O(2×2)/Ru(0001) surface with hcp-site O at 1/4 ML coverage, surface Ru atom (bonded to 9 Ru, and to I of the adsorbate; 1.2 Å below the adsorbate-free surface's top heavy atom; one of 2 alike) beside intact adsorbed HfI4, coverage 0.99 per nm² by r2SCAN+rVV10 (remark: partly dissociated, with a bond stretched by over 18%; a bond of the surface opens) → shortest bond length Ru-Ru 2.57 Å, longest bond length Ru-Ru 2.73 Å, bond length Ru-I (to the adsorbate) 2.78 Å